DFT results

SiH3CH3 on Si-terminated CoSi2(111) with 1.3 iPr-amd nm⁻² preadsorbed, 1.49 nm² cell, iPr-amd: N,N'-diisopropylacetamidinate by optB88-vdW//rev-vdW-DF2 (remark: the same calculation in rev-vdW-DF2 missed its lab check on clean surfaces) -> energy of adsorption (negative = exothermic) -0.38 eV
OH* on m-ZrO2(001) fluorinated with 7.5 bridging F per nm², molecularly adsorbed at 0.93 per nm² by rev-vdW-DF2//r2SCAN+rVV10 (remark: not checked against measurements) -> adsorption energy, defined as E(adsorbate/surface) − E(surface) − E(free adsorbate) -1.37 eV
CH3 adsorbed on Mo(321) precovered with 9.0 CO per nm², 1.11 nm² cell by optB88-vdW//rev-vdW-DF2 (remark: the same calculation in rev-vdW-DF2 missed its lab check on clean surfaces; the layer has a lower arrangement that the search missed; the search may have missed a lower arrangement of the layer) -> energy of adsorption (negative = exothermic) -2.22 eV
RuO4 on the bare GaAs(110) surface, molecularly adsorbed at 0.74 per nm² by HSE06-D3//r2SCAN+rVV10 (remark: the same calculation in r2SCAN+rVV10 missed its lab check; partly dissociated, with a bond stretched by over 18%; a bond of the surface opens) -> adsorption energy, defined as E(adsorbate/surface) − E(surface) − E(free adsorbate) -3.06 eV
MeOH adsorbed on fluorinated α-Al2O3(0001), with 5.1 terminal F and 5.1 bridging F per nm², molecularly adsorbed at 0.73 per nm² by RPBE-D3//r2SCAN+rVV10 (remark: not checked against measurements; a bond of the surface opens) -> adsorption energy, defined as E(adsorbate/surface) − E(surface) − E(free adsorbate) -1.24 eV
NH3 adsorbed on Ir(111) precovered with 1.9 hfac per nm², 1.61 nm² cell, hfac: hexafluoroacetylacetonate by r2SCAN+rVV10//rev-vdW-DF2 (remark: the same calculation in rev-vdW-DF2 missed its lab check on clean surfaces) -> energy of adsorption (negative = exothermic) -1.71 eV
Si(OEt)4 adsorbed on bare Cu2O(111), molecularly adsorbed at 0.81 per nm² by RPBE-D3//r2SCAN+rVV10 (remark: not checked against measurements) -> adsorption energy, defined as E(adsorbate/surface) − E(surface) − E(free adsorbate) -2.23 eV
Si3H8 adsorbed on the Si-terminated (110) face of Mo3Si after preadsorption of 3.7 PF3 species per nm², slab cell with a surface area of 1.35 nm² by optB88-vdW//rev-vdW-DF2 (remark: the same calculation in rev-vdW-DF2 missed its lab check on clean surfaces; the layer rearranges into a higher form than its reference, and a lower one may exist) -> energy of adsorption (negative = exothermic) -1.31 eV
Ni(Me-amd)2 adsorbed on Ni/Si-terminated NiSi(010) (axes b < a < c), Me-amd: N,N'-dimethylacetamidinate by r2SCAN+rVV10//rev-vdW-DF2 (remark: the same calculation in rev-vdW-DF2 missed its lab check; the surface itself rearranges; some starts fell apart, so it may be short-lived) -> energy of adsorption (negative = exothermic) -5.52 eV, formation energy relative to Ni(s), CH4(g), NH3(g) and H2(g) 6.18 eV
RuH2(PF3)4 adsorbed on PF3-precovered Ru(0001) with 1.9 PF3 per nm², slab cell with a surface area of 1.59 nm² by optB88-vdW//rev-vdW-DF2 (remark: the same calculation in rev-vdW-DF2 missed its lab check on clean surfaces; an adsorbed state may be short-lived; it may split as it lands) -> energy of adsorption (negative = exothermic) -1.20 eV
Ni(dmap)2 adsorbed on Al-terminated NiAl(100), dmap: 1-dimethylamino-2-propoxide by r2SCAN+rVV10//rev-vdW-DF2 (remark: the same calculation in rev-vdW-DF2 missed its lab check; a bond is so stretched that an adsorbate may be little more than its pieces) -> energy of adsorption (negative = exothermic) -5.92 eV, E_form (ref. Ni(s), CH4(g), H2O(g), NH3(g), H2(g)) 4.90 eV
ethanethiol (EtSH) on the bare (110) facet of GaSb, molecularly adsorbed at 0.63 per nm² by ωB97M-V//r2SCAN+rVV10 (remark: the same calculation in r2SCAN+rVV10 missed its lab check) -> adsorption energy, defined as E(adsorbate/surface) − E(surface) − E(free adsorbate) -0.99 eV
SiMe2(NMe2)2 adsorbed on amorphous HfO2 with 6.7 F per nm², molecularly adsorbed at 0.84 per nm² by rev-vdW-DF2//r2SCAN+rVV10 (remark: not checked against measurements; one small patch, and a learned potential made the glass; the surface is metastable, as it has a lower form) -> adsorption energy, defined as E(adsorbate/surface) − E(surface) − E(free adsorbate) -1.61 eV
Au(111) with adsorbed NH2 and no other surface species or termination layer, molecularly adsorbed at 0.86 per nm² by rev-vdW-DF2 (remark: the same calculation in r2SCAN+rVV10 missed its lab check; the real surface's reconstruction is left out) -> adsorption energy, defined as E(adsorbate/surface) − E(surface) − E(free adsorbate) -1.85 eV
H2/r-SnO2(110) (clean), molecularly adsorbed at 0.78 per nm² by r2SCAN+rVV10 (remark: depends on the slab's thickness; at best metastable, as a reacted form is lower in r2SCAN+rVV10) -> adsorption energy, defined as E(adsorbate/surface) − E(surface) − E(free adsorbate) -0.24 eV
PH3 adsorbed on bare GaP(110), coverage 0.80 per nm², intact by HSE06-D3//r2SCAN+rVV10 (remark: the same calculation in r2SCAN+rVV10 missed its lab check) -> adsorption energy, defined as E(adsorbate/surface) − E(surface) − E(free adsorbate) -1.01 eV
SiH(NMe2)3 adsorbed on fluorinated rutile TiO2(110), with 5.2 terminal F and 5.2 bridging F per nm², coverage 0.87 per nm², intact by HSE06-D3//r2SCAN+rVV10 (remark: not checked against measurements; the program warned about an electronic state; the gap nearly closes, so it's sensitive to the cell and method; depends on the slab's thickness; the surface is metastable, as it has a lower form; at best metastable, as a reacted form is lower in r2SCAN+rVV10) -> adsorption energy, defined as E(adsorbate/surface) − E(surface) − E(free adsorbate) -0.84 eV
WCl5 adsorbed on NH2/NH3-terminated GaN(0001), 3 NH2 and 1 NH3 per 4 top Ga atoms, molecularly adsorbed at 0.95 per nm² by RPBE-D3//r2SCAN+rVV10 (remark: not checked against measurements; the slab has an unscreened polarization field; a bond of the surface opens) -> adsorption energy, defined as E(adsorbate/surface) − E(surface) − E(free adsorbate) -0.90 eV
AlI on Al/Rh-terminated RhAl(110) in the presence of preadsorbed oxygen (8.9 × 10¹⁴ atoms/cm²), slab cell with a surface area of 1.01 nm² by optB88-vdW//rev-vdW-DF2 (remark: the same calculation in rev-vdW-DF2 missed its lab check on clean surfaces; the surface itself rearranges; may include a further rebuilding of the surface) -> energy of adsorption (negative = exothermic) -4.11 eV, ΔΔE_ads vs. clean surface (positive = weaker binding) -1.07 eV
CH4/CH3-covered tetragonal WSi2(112) (Si-terminated, 4.8 CH3/nm²), slab cell with a surface area of 1.24 nm² by rev-vdW-DF2 (remark: this method missed its lab check on clean surfaces) -> energy of adsorption (negative = exothermic) -0.13 eV, ΔΔE_ads vs. clean surface (positive = weaker binding) 0.02 eV
BCl3 on F-terminated Si(111), all top-layer Si dangling bonds capped by F, molecularly adsorbed at 0.87 per nm² by ωB97M-V//r2SCAN+rVV10 (remark: not checked against measurements; an idealized termination; at best metastable, as a reacted form is lower in r2SCAN+rVV10) -> adsorption energy, defined as E(adsorbate/surface) − E(surface) − E(free adsorbate) -0.25 eV
SiH3Cl adsorbed on silicon-terminated PtSi(011) (lattice axes b < a < c) with a precoverage of 5.1 F per nm², slab cell with a surface area of 1.58 nm² by r2SCAN+rVV10//rev-vdW-DF2 (remark: the same calculation in rev-vdW-DF2 missed its lab check on clean surfaces) -> energy of adsorption (negative = exothermic) -0.41 eV, ΔΔE_ads vs. clean surface (positive = weaker binding) -0.06 eV
Al(N(CH3)2)2(acac) adsorbed on Al-terminated Ni2Al3(10-11), acac: acetylacetonate by rev-vdW-DF2 (remark: this method missed its lab check) -> energy of adsorption (negative = exothermic) -3.55 eV, E_form (ref. Al(s), CH4(g), H2O(g), NH3(g), H2(g)) 3.25 eV
AlCpCl2 adsorbed on Al/Cu-terminated η2-CuAl(001) (axes b < c < a) by RPBE//rev-vdW-DF2 (remark: the same calculation in rev-vdW-DF2 missed its lab check) -> energy of adsorption (negative = exothermic) -0.97 eV, formation energy relative to Al(s), CH4(g), HCl(g) and H2(g) 3.46 eV